With HSE06, we obtain for Li2Pd (P6/mmm) (remark: not checked against measurements; the lattice has imaginary phonons at 295 K in one or more functionals) a total Fermi surface area, summed over both spins of 24.2 Å⁻², an average carrier speed at the Fermi level of 10.8 ×10⁵ m/s and a g(E_F), electronic density of states per atom at the Fermi level of 0.200 states/(eV atom).

With HSE06 ΔSCF, we obtain for a Hf atom (bonded to 7 O at 2.04 to 2.38 Å; 2.9 Å from the defect's centre; 3.2 Å into the amorphous HfO2 from the interface) at an O vacancy (charge +2; 1.7 Å into the amorphous HfO2 from the interface) in a stack of a-HfO2-coated a-Al2O3 (remark: atoms' shifts narrowly missed their lab check; one small model of the interface; includes a wider rearrangement of the stack; the frozen core made Hf's shifts 21% too large in test molecules) an E_B − ⟨E_B⟩ for Hf 4f (average taken inside the amorphous HfO2 without the defect) of 0.67 eV.

With HSE06, we obtain for Au_Hf in monoclinic hafnium oxide (P2_1/c) (charge +2, spin 1/2, about C1 symmetry, nucleus: O with 3 Hf at 2.06 to 2.11 Å, 2.59 Å from the atom with the most spin) a PAW-sphere p spin population of the atom of 0.085 electrons.

With B3LYP-D4/C-PCM, we obtain for the intermediate in the aqueous cleavage of the Si-Br bond of SiH(SiH3)2-Br (a cluster model of silicon after a halogen's etch) by HF2⁻ (3 further explicit waters, etchant at 1 mol/L, associative path; at this point: adduct) a d(Si–Br) for the bond to the leaving group of 2.848 angstrom, a new-bond length d(Si–F) of 1.744 angstrom and an angle between the newly formed bond and the leaving-group bond of 178 °.